[DFT-PBEsol] LuGa2AlO6 in Cm: formation enthalpy = -2.64 eV/atom